Computed values

* orthorhombic lanthanum monogermanide (LaGe) in Pnma: r²SCAN+rVV10 (remark: the magnetic order is undecided) net magnetization 0.0 Bohr magnetons per atom
* orthorhombic Mn-Fe-Ga compound MnFeGa in Pnma, (1 0 3) slab: r2SCAN meta-GGA surface energy γ 1.7 J/m^2
* hexagonal Tm-Zn-Al compound TmZnAl in P63/mmc: r2SCAN meta-GGA compression modulus 80 GPa
* orthorhombic Sr-Pt-Cu compound Sr4Pt3Cu in Pmm2: r²SCAN+rVV10 net magnetization 0.0 Bohr magnetons per atom
* Pd5AlP in P4/mmm, (112) surface: r2SCAN meta-GGA work function 4.8 eV
* hexagonal beryllium selenide (BeSe) in P63/mmc: r2SCAN meta-GGA mean atomic volume 15 A^3/atom
* tetragonal BaO2 in I4/mmm: G₀W₀@r²SCAN computed G0W0 band gap 4.73 eV
* Zr3CP in Cmcm: r2SCAN meta-GGA theoretical density 6.31 g cm⁻³, energy relative to the most stable decomposition products -37 meV per atom, cohesive energy of the solid 6.78 eV atom⁻¹, electronic density of states at the Fermi level N(EF) 0.38 per eV per atom
* ilmenite magnesium metastannate: HSE06 hybrid DFT relative mass loss Δm/m0 for the first O2 release step 8.4 %
* monoclinic Cu2SiTe3 in Cc: r²SCAN+rVV10 mean atomic volume 26 A^3/atom
* cubic samarium dititanate (Sm2Ti2O7) in Fd-3m: HSE06 with spin-orbit coupling where it matters, over all directions (remark: without spin-orbit coupling) CBM effective mass 1.12 m_e
* chalcopyrite cadmium germanium diarsenide: HSE06 hybrid DFT computed lowest direct bandgap 0.52 eV; vs experiment: band gap 0.53 eV (0 K)